In the lab, HAlO2 (boehmite, Cmcm) shows a mean surface energy of 0.5 J/m². When the (0 1 0) surface of diaspore (HAlO2) (5.7 Å film) is calculated with WC (remark: doubtful: it includes the strain energy of another functional's geometry), the γ_surf is 1.9 J/m^2.
We ran DFT-PBE on Ge7Si5 in P3m1 and found that its calculated highest occupied to lowest unoccupied eigenvalue gap is 0.160 eV.
We ran PBE0@PBE on the (1 0 1) surface of CaCdF4 in P4/mmm, tetragonal (9.5 Å film) and found that its calculated energy gap is 7.0 eV.
We ran DFT-PBE on AlGa3P4 in P-43m and found that its volume per atom is 21 Å3/atom.
We ran PW91 on MgCdInGa3O8 in R3m (remark: doubtful) and found that its mh* (harmonic average over directions) is 3.663 m_e.
When a neutral H interstitial in Cd3Zn2S5 in Cm, monoclinic (30-atom cell) is calculated with DFT-PBE, the maximum atomic displacement in the host lattice is 0.392 Å.
We ran PET-OMat-S (machine-learned potential) on Li4Zn4AsP3 in P-43m and found that its incompressibility is 57 GPa.
When the (11-20) surface of Sn3C2Ge in P3m1, trigonal (7.6 Å film) is calculated with DFT-PBE, the γ_surf is 0.7 J/m^2.
We ran DFT-PBEsol on the (110) surface of SnIrO4 in I41md (6.9 Å film) and found that its γ_surf is 1.6 J/m^2.
Experimentally, TiSi2 (Fddd) has a work function of 3.95 eV. We ran DFT-PBEsol on the (001) surface of C54 TiSi2 in Fddd (4.3 Å film) and found that its electron work function is 4.0 eV.
We ran DFT-r2SCAN on the (1 0 0) surface of B19 WIr (8.9 Å film) and found that its electron work function is 5.0 eV.
We ran DFT (LDA) on the (1 0 0) surface of Zn3S2Se in Imm2, orthorhombic (7.6 Å film) and found that its γ_surf is 0.6 J/m^2.